Calculated properties

We ran r2SCAN+rVV10 on rescaled rev-vdW-DF2 geometries on subsurface interstitial F under the Al(111) surface (2.0 F atoms/nm², most stable site 2.15 to 4.3 Å deep) (remark: the same calculation in rev-vdW-DF2 missed its lab check on pure metals) and found that its fluorine incorporation energy for μ_F = E(HF) − ½ E(H$_{2}$) (gas-phase references, negative if exothermic) is 0.34 eV.

We ran rev-vdW-DF2 on subsurface interstitial C under the Co/Si-terminated CoSi2(110) surface (1.2 C atoms/nm², most stable site up to 2.15 Å deep) (remark: this method missed its lab check on pure metals) and found that its ΔE$_{abs}$ of C vs. gas-phase CH$_{4}$ − 2 H$_{2}$ (negative = exothermic) is 2.81 eV and its energy difference ΔE with respect to C at the surface adsorption site is 0.44 eV.